Calculated properties

Compound & Symmetry & Case & Theory & Remark & Result \\
\hline
Al on Hf's site near the interface of monoclinic HfO2(001) on amorphous SiO2 & - & 0.6 Å into the monoclinic HfO2 from interface 2, at a site bonded to 7 O, Fermi level at the VBM of monoclinic HfO2, against fcc Al and hcp Hf & r2SCAN & one site in one model; not checked against measurements & defect formation energy E$_{f}$ for q = 0 4.55 eV; defect formation energy E$_{f}$ for q = -1 5.02 eV \\
pristine Rh(111) & - & ordered monolayer of the phosphonic acid C4H11O3P (R-PO(OH)2 → RPO3* + H2, R = butyl), 3.22 molecules per nm², 1 per cell & optB88-vdW on rev-vdW-DF2 geometries & not checked against measurements & ΔE$_{rxn}$ per molecule (vs uncoated surface + gas, negative if favourable) -1.37 eV \\
gaseous Ru(O)H2 & - & name: dihydridooxoruthenium & binary-encounter-Bethe (BEB) theory on G0W0 levels//ωB97X-D3(BJ) & not checked against measurements & σ$_{max}$ (total electron-impact ionization) 8.38 Å²; electron energy at the ionization cross section maximum 80 eV \\
t-ZrO$_{2}$ (space group P42/nmc) co-doped with 3.12% La and 3.12% Sc on cation sites plus 1.56% compensating V_O per O site & - & stress-free, one quasi-random Zr30LaScO63 cell & r²SCAN+rVV10 & this method missed its lab check & ε$_{r}$^S (static, mean) 46.1; smallest eigenvalue of the static ε$_{r}$ tensor at zero strain change 20.4; intermediate principal static κ at fixed strain 57.9; largest principal static dielectric constant at fixed strain 60.1 \\
wurtzite gallium nitride & P6$_{3}$mc & Ca$_{Ga}$–Be$_{i}$ complex, in its lowest form at each charge & DD-r²SCAN & not checked against measurements & relaxation volume at charge +1, Fermi level at the top of the valence band 16.6 Å3; Ω$_{rel}$ for q = +1 with E$_{F}$ at the conduction-band minimum 22.7 Å3; sensitivity of the defect formation energy to biaxial tensile strain in the (001) plane, charge state +1, electron chemical potential at the VBM -359 meV/%; strain derivative of the defect formation energy for uniaxial stress along [100] (tensile strain positive), charge state +1, E$_{F}$ at the VBM, minimum over defect orientations -141 meV/%; maximum strain derivative of the defect formation energy over orientations, uniaxial tension along [100], charge state +1, Fermi level at the VBM -81 meV/% \\
monoclinic HfO$_{2}$(010) film with Mo(110) top and bottom electrodes and 5.6 × 10¹⁴ cm⁻² of extra oxygen & - & Y on Hf's site (3.0 Å into the monoclinic HfO2(010) from the electrode's outer plane; nearest its centre are Y at 0.0 Å, O at 2.2 Å and O at 2.2 Å) in a stack & PBEsol on r²SCAN geometries & atoms' shifts narrowly missed their lab check; one small model of the interface; atoms move off their sites & defect-induced ΔE$_{B}$(O 1s) (initial state, one atom 2.2 Å from the defect center, lower of 2 distinct values there) -0.29 eV; defect-induced ΔE$_{B}$(O 1s) (initial state, one atom 2.2 Å from the defect center, higher of 2 distinct values there) 0.01 eV; defect-induced O 1s XPS binding energy shift in the initial-state approximation for an atom located 2.3 Å from the center of the defect, ranked 3rd of the 3 types there in descending order of value -0.34 eV; defect-induced O 1s XPS binding energy shift in the initial-state approximation for an atom located 2.3 Å from the center of the defect, ranked 2nd of the 3 types there in descending order of value -0.19 eV; initial-state O 1s binding-energy shift caused by the defect (mean over 2 atoms 2.3 Å from the defect's centre, the highest in value of 3 sorts there) 0.06 eV; defect-induced ΔE$_{B}$(Hf 4f) (initial state, one atom 3.4 Å from the defect center, lower of 2 distinct values there) -0.11 eV \\
monoclinic ZrO2 & P21/c & Sc on Zr's site next to a vacancy of O, charge 0, spin 1/2, on the O site with 3 Zr at a mean 2.09 Å, about C1 symmetry, nucleus: Zr with 7 O at 2.06 to 2.27 Å, 3.4 Å from the atom with the most spin & PBEsol on HSE06 geometries & hardly checked against measurements for such a metal; much of the isotropic part may be the PAW potential's error; the isotropic part is numerically unsure by about 3 MHz; the orbital term is left out, and may be large; the isotropic part lacks core polarization & a$_{iso}$(⁹¹Zr) -8.68 MHz \\
α-cristobalite SiO2(101) with 4.9 NH2 per nm² & - & etch step (*O)SiF3 + H2O(g) → *OH + SiF3(OH)(g) (H2O breaking the last Si-O back bond; once the site has reacted with 2 HF), 1.63 nm² cell & rev-vdW-DF2//r²SCAN+rVV10 & not checked against measurements; a better way to the gas may need less; the surface is metastable, as it has a lower form & E$_{des}$ of the gaseous product 0.77 eV \\
product complex of the gas-phase ligand exchange Ir(acac)(cod) + SiH3N(CH3)2 → Ir(N(CH3)2)(cod) + SiH3OC(CH3)(CHC(CH3)(O)) & - & singlet; acac: acetylacetonate, cod: 1,5-cyclooctadiene & ωB97M-V//ωB97X-D3(BJ) & not checked against measurements & enthalpy change from the free reactants at 298 K -45.4 kJ/mol \\
antipolar orthorhombic (Pbca) Hf0.25Zr0.75O2 with La on 6.25% of the cation sites and compensating vacancies on 1.56% of the O sites & - & stress-free, one quasi-random Zr23Hf7La2O63 cell & HSE06 on r²SCAN+rVV10 geometries & not checked against measurements & highest occupied electronic level measured from that of the polar Pca2_1 structure, with energies lined up at the anions -0.05 eV; ΔE$_{C}$ relative to the polar Pca21 phase (aligned at the anions) 0.07 eV \\
bare β-Ga2O3(010) & - & C atom (in C2H6Al; bonded to 3 H and Al, and to Ga of the surface) of reacted AlMe3 (split into C2H6Al (on Ga and O) and CH3 (on Ga)), coverage 0.73 per nm² & r²SCAN on r²SCAN+rVV10 geometries & the surface is metastable, as it has a lower form; other products may be lower & Q$_{Bader}$ of C (ground state) -0.85 e; Bader charge of C with the core hole (hole charge included) -1.43 e; number of electrons gained by the adsorbate on core-hole formation from Bader analysis, which overestimates the charge transfer 0.29 \\
a-In–Ga–Zn–O with cation ratio In:Ga:Zn = 4:1:1 & - & In atom (neighbours O at 2.12, 2.13, 2.14, 2.14 and 2.15 Å; H at 2.07 Å; nearest metal Zn at 2.92 Å; 2.07 Å from the defect) at an O vacancy holding one H (charge 0; as H on metal; the missing O was bonded to 3 In; nearest metals Ga at 2.0 Å, In at 2.3 Å, In at 2.3 Å, In at 2.6 Å and In at 3.7 Å) & LAK on r²SCAN geometries & a learned potential made the glass; the structure isn't a minimum in HSE06; it may ionize in a larger cell; this form is never the stable one in HSE06 & s-projected atomic spin population (PAW sphere) 0.004 electrons; on-site p spin magnetisation within the PAW radius 0.010 electrons; net spin of d character in the atom's projector augmented-wave sphere 0.006 electrons \\
zinc-blende gallium phosphide & F$\bar{4}$3m & N$_{P}$–Si$_{Ga}$ complex, charge -1, Cs symmetry & HSE06 at r²SCAN's lattice & - & N–Si bond length at the defect (64-site supercell, single k-point) 1.725 Å \\
inward B diffusion at Cu(100) & - & 1.7 B atoms/nm², from its most stable site on the surface to that up to 2.15 Å deep & RPBE on rescaled rev-vdW-DF2 geometries & not checked against measurements & E$_{a}$ (overall, without ZPE) 0.50 eV \\
rhodium aluminide (RhAl) & Pm$\bar{3}$m & Pd$_{Al}$ defect & optB86b-vdW on r²SCAN geometries & not checked against measurements; may not be converged with the cell's size & defect formation energy of dissolved Pd, chemical potentials fixed by bulk Pd and bulk Al 1.78 eV \\
acid hydrolysis of the Ge–O bond in the GeO$_{2}$ cluster model Ge(OH)$_{3}$-OGe(OH)$_{3}$ by aqueous H$_{3}$O⁺ & - & 4 further explicit waters, etchant at 1 mol/L, associative path & LC-ωPBE-D3(BJ)/SMD//B3LYP-D4 & this method missed its lab check; probably too high, as the hydronium must stay beside the bond & Gibbs energy of activation at 25 °C taken as the largest increase from the reactants or any preceding minimum 50.5 kJ/mol; per-bond log10 TST rate (rate in s⁻¹) for 1 M etchant at T = 25 °C 3.9 \\
m-hafnium oxide & - & Sn$_{Hf}$–W$_{Hf}$ complex, charge 0, spin 1, about C1 symmetry, nucleus: O with 1 W at 2.13 Å and 3 Hf at 2.14 to 2.26 Å, 2.13 Å from the atom with the most spin & HSE06 & - & isotropic ¹⁷O HFCC -0.20 MHz; A$_{dip}$(¹⁷O) (A∥ = A$_{iso}$ + 2A_dip) -2.63 MHz; eQV_zz/h at the ¹⁷O nucleus -1.95 MHz; EFG asymmetry parameter η 0.31; spin density integrated over the atom's Voronoi cell 0.059 electrons; spin-up minus spin-down p occupation in the atom's PAW sphere 0.014 electrons \\
initially clean TiO$_{2}$-terminated tetragonal SrTiO$_{3}$(001) slab with 2.5 HBr per square nanometre adsorbed & - & reaction HBr(g) → HBr(surface, split or whole), 1.21 nm² cell & rev-vdW-DF2//r²SCAN+rVV10 & not checked against measurements; a rebuilt layer, which a real surface needn't reach & average reaction energy from zero to this coverage -1.69 eV; mean energy change of the reaction on going from 0.8 nm⁻² to this coverage -1.64 eV \\
hafnium nitride (HfN) & Fm$\bar{3}$m & Br$_{i}$ defect, Br takes a site of N and pushes that atom out, under 1 bar of Br2, if no compound forms & r2SCAN & not checked against measurements; the small cell strains the interstitial, raising its energy & base-10 logarithm of the solid solubility of bromine at 100 °C in atoms per matrix atom -140.8; base-10 logarithm of the solid solubility of bromine at 400 °C in atoms per matrix atom -80.1; base-10 logarithm of the solid solubility of bromine at 800 °C in atoms per matrix atom -51.9 \\
elementary step cyclo[C(CH$_{2}$CH$_{3}$)(SiI$_{2}$)CHCHCHCH]* → cyclo[C(CH$_{2}$CH$_{3}$)(SiI)CHCHCHCH]* + I* on NiSi(010) with mixed Ni/Si termination (lattice setting b < a < c) & - & - & rev-vdW-DF2 & not checked against measurements & reaction energy relative to isolated adsorbed species, without coadsorbate interactions -0.28 eV \\
amorphous In-Ga-Zn oxide (In:Ga:Zn = 3:2:1) & - & In atom (bonded to 6 O at 2.11 to 2.44 Å), defect-free, quenched sample 5 & HSE06 on r²SCAN geometries & such values missed their lab check, which had only other elements; a learned potential made the glass & quadrupole coupling constant C_Q of ¹¹⁵In 230 MHz \\
W on Hf's site near the interface of amorphous HfO2 on monolayer WS2 & - & 2.2 Å into the amorphous HfO2 from interface 1, at a site bonded to 7 O & TASK & one site in one model; the defect moves or rebonds away from this site; not converged with the cell's size; its depth differs with its charge; the same calculation in HSE06 missed its lab check & effective U for charge state +1 -0.07 eV; effective U for charge state 0 -0.05 eV \\
intermediate in the aqueous cleavage of the Si-H bond of SiH(SiH3)(OH)-H (a cluster model of silicon) by HF2⁻ & - & 3 further explicit waters, etchant at 1 mol/L, associative path; at this point: adduct & ωB97M-V/SMD//B3LYP-D4 & - & Si–H(leaving group) Wiberg bond index 0.91; IAO charge on the central Si atom 0.90 e; IAO atomic charge on the departing H atom -0.19 e; Si-F Wiberg bond order (new bond) 0.35 \\
Si(100)-(2×1):I with one I per dimer atom & - & etch step (*Si)2(*SiI)SiI + Cl2(g) → (*Si)2SiICl + *SiICl (Cl2 breaking the Si-Si dimer bond), 1.18 nm² cell & r²SCAN+rVV10 & this method missed its lab check on barriers; a lower path may exist; includes the strain of a crowded layer; the saddle may be that of another motion & activation energy E$_{a}$ with respect to the adsorbed reactant state 1.65 eV; transition-state energy minus the sum of the isolated reactant energies 1.42 eV; back-reaction barrier from an intermediate 1.17 eV; overall reaction barrier, taken as the greatest climb from any state to one after it 1.65 eV \\